According to WC, LaB₈ (No. 191) has an electronic density of states near the Fermi level (within about 0.4 eV) of 0.399 states/eV per atom.

At the r²SCAN level, the neutral Au vacancy (V_Au) (site 2 of 3) in TaAu₅ (No. 123) (cell size N_atoms = 24) shows an average outward displacement of the defect's nearest neighbors of -0.033 Å and a maximum host-atom displacement of 0.070 Å.

According to MS-B86bl, Nb₂Pd₂Pt (No. 63) has a calculated energy band gap of 0.00 eV.

According to GGA-PBEsol, Fe₄CoGa₂ (No. 166) has a bulk modulus of 168 GPa.

At the HSE level, the neutral As vacancy (V_As) (site 2 of 2) in Ga₂Al₂PAs₃ (No. 25) (cell size N_atoms = 32) shows a calculated occupied-unoccupied gap of 0.000 eV.

At the HISS level, the (100) FeIrPt₆ surface (No. 139) (d_slab = 5.8 Å) shows a magnetization M of 0.80 μB/atom.

At the vdW-DF-cx level, vanadium replacing Ge in alpha-quartz GeO₂ (1 in every 9 substituted) shows a total spin moment per cell of 0.999 μB and a largest local spin magnetic moment μ_spin of 0.873 μB.

At the r²SCAN level, the (010) surface of Pt7Cu4 (P-1) (13.8 Å film) shows an E_vac − E_F of 5.15 eV.

At the GGA-PBEsol level, C substituting for N in Zr4PN2 (Cmcm) (1 in 8) shows an electronic density of states near the Fermi level (within about 0.4 eV) of 0.442 states/eV per atom.

At the DFT-LDA level, Cr (Pm-3n) shows a calculated energy band gap of 0.00 eV. Measurements on Cr (bcc, Im-3m) find a band gap of 0 eV (a metal, no gap).

According to r²SCAN, Mg replacing Cd (Mg_Cd) in orthorhombic CdP₂ (1 in every 8 substituted) has a substitution energy E_sub of -0.84 eV.

According to MACE-MPA-0 (machine-learned potential), HfAu₄Hg (No. 12) (remark: doubtful: it relaxed to a cell whose proportions differ from the given one's by over 8%) has an atomic volume of 19.5 A^3/atom.

At the HISS level, Ga substituting for Mg in MgAu2F8 (P21/c) (1 in 4) (remark: doubtful: the run may have ended in a false, metastable or unconverged electronic or spin state) shows a calculated largest E_g near the Fermi energy of 3.565 eV, a calculated occupied-unoccupied gap of 0.000 eV and a largest local spin magnetic moment μ_spin of 0.329 μB.

According to HSE, the (001) FeAlGe surface (No. 129) (d_slab = 5.5 Å) has an electronic density of states near the Fermi level (within about 0.2 eV) of 0.576 states/eV per atom.

At the r²SCAN level, In substituting for Sn in chalcopyrite CdSnAs2 (I-42d) (1 in 8) (remark: doubtful) shows a substitution energy E_sub of 0.11 eV.

At the vdW-DF3-opt1 level, a neutral native O interstitial (Oᵢ) in Hf₄O (No. 221) (cell size N_atoms = 40) shows an electronic density of states near the Fermi level (within about 0.4 eV) of 0.710 states/eV per atom.

According to optB88-vdW, As substituting for Se (site 2 of 4) in Ta3RuSe8 (Cm) (1 in 16) has an electronic density of states near the Fermi level (within about 0.4 eV) of 0.459 states/eV per atom.

At the DFT-LDA level, BaMg6Al2 (P4/mmm) shows an electronic density of states near the Fermi level (within about 0.4 eV) of 0.454 states/eV per atom.

At the TASK level, BaPdO₃ (No. 12) (remark: doubtful) shows an electron band mass of 1.35 m_e.

At the r²SCAN+rVV10 level, TaNb₃Ni₂Si₄ (No. 8) shows a ΔH_f of -0.76 eV atom⁻¹.

At the HSE level, HfZr2TiSi8 (Amm2) shows an electronic density of states near the Fermi level (within about 0.4 eV) of 0.213 states/eV per atom.

At the optB88-vdW level, the neutral O vacancy (V_O) in a sheet of CaO₄Cl₂ (cell size N_atoms = 28) shows a calculated largest E_g near the Fermi energy of 2.308 eV and a calculated occupied-unoccupied gap of 2.308 eV.

According to r²SCAN, a neutral O interstitial (Oᵢ) in Ag₃GaBi₃S₈ (No. 166) (30-atom cell, chemical potentials of the pure elements) has a formation energy of -0.61 eV.

At the r²SCAN level, the (100) Zr₂Te surface (No. 12) (d_slab = 7.6 Å) shows a mean NN distance of 2.942 Å, a slab thickness between the outermost nuclei of 5.370 Å and a closest atom–atom distance of 2.904 Å.

According to HSE, the (100) BeCdSe₂ surface (No. 31) (d_slab = 9.7 Å) has a conduction band minimum below the vacuum level of 3.41 eV.

According to GGA-PBEsol, the (100) YMnNiGe₂ surface (No. 119) (d_slab = 8.0 Å) has an E_vac − E_F of 4.09 eV.

At the r²SCAN+D3(BJ)+SOC level, the (010) CaBiS₂Br surface (No. 12) (d_slab = 6.0 Å) (remark: doubtful: it includes the strain energy of another functional's geometry) shows a surface energy γ of 0.75 J m-2.

According to WC, LaZnSi (No. 22) has an electronic density of states near the Fermi level (within about 0.4 eV) of 0.543 states/eV per atom.

At the r²SCAN level, Bi replacing Ca (Bi_Ca) in CaMnF₆ (No. 149) (1 in every 6 substituted) shows a total spin moment per cell of 19 μB and a largest local spin magnetic moment μ_spin of 2.724 μB.

At the rev-vdW-DF2 level, HfS₂Cl₂ (No. 12) shows a lowest optical-branch frequency at the BZ center (negative for an imaginary mode) of 86.35 cm⁻¹.

At the r²SCAN level, Zr₃VMo₂Ge₄ (No. 38) shows an electronic density of states near the Fermi level (within about 0.4 eV) of 0.545 states/eV per atom, a modulus of rigidity (Hill average) of 94.88 GPa, a polycrystalline Young's modulus (Hill) of 239.1 GPa, a mixing energy relative to V₂MoGe₂ and Zr₂MoGe₂ in the P4/mbm structure of 39.32 meV per atom, a ν_H of 0.260 and a polycrystalline longitudinal elastic wave velocity v_l of 6.100 km s⁻¹.

At the DFT-LDA level, BaPbTa₂O₆ (No. 123) shows an electronic density of states near the Fermi level (within about 0.4 eV) of 0.339 states/eV per atom.